With RPBE, we obtain for diffusion of the Ru self-interstitial along the Σ9 (221)[1-10] symmetric tilt grain boundary in CsCl-type RuAl (remark: not checked against measurements; may depend on the cell's width) a migration barrier Em, [11-4] direction of 2.63 eV, a minimum migration barrier over directions, relative to the bulk value of 0.23 eV and a migration barrier in the easiest direction minus the bulk's, plus the segregation energy of -3.66 eV.
With r²SCAN, we obtain for the Si adatom on CrB-structured CaSi(001) with mixed Ca–Si termination (without surface reconstruction) (remark: this method missed its lab check on pure metals' adatoms; uses lower magnetic states in which it wasn't relaxed; this ideal face wouldn't be stable in equilibrium) a hopping barrier along [100] of 1.56 eV and an Arrhenius activation energy for diffusion (formation + migration) in direction [100], stoichiometric material at 300 °C of 1.78 eV.
Calculations on vacancy-mediated Co diffusion in VN (P-6m2) (replacing vanadium, with a vanadium-site vacancy as its partner) with HSE06 on r²SCAN geometries (remark: not checked against measurements; a hybrid on so coarse a k-mesh is unreliable in a metal; activation energies built on it missed their lab check) yield a migration energy in the (001) plane of 2.13 eV.
Calculations on diffusion of the interstitial H along the Σ7 (321)[-111] symmetric tilt grain boundary in diamond-cubic Si (q = 0 e) with r²SCAN (remark: not checked against measurements) yield a migration barrier Em, [-111] direction of 1.00 eV, a migration barrier Em, [1-45] direction of 1.00 eV, a minimum migration barrier over directions, relative to the bulk value of 0.61 eV and a migration barrier in the easiest direction minus the bulk's, plus the segregation energy of -0.40 eV.